r2SCAN+rVV10 run on acetylacetone (enol) adsorbed on aminated monoclinic HfO2(001), with 3.8 bridging NH2 and 3.8 bridging OH per nm², molecularly adsorbed at 0.95 per nm² (remark: the surface is metastable, as it has a lower form; at best metastable, as a reacted form is lower in r2SCAN+rVV10) finished: shortest O_ads–Hf_surf bond distance = 2.47 angstrom, shortest O-H···N hydrogen bond length, from adsorbate H to acceptor N = 2.26 angstrom, maximum change in O–H bond length upon adsorption = -0.041 angstrom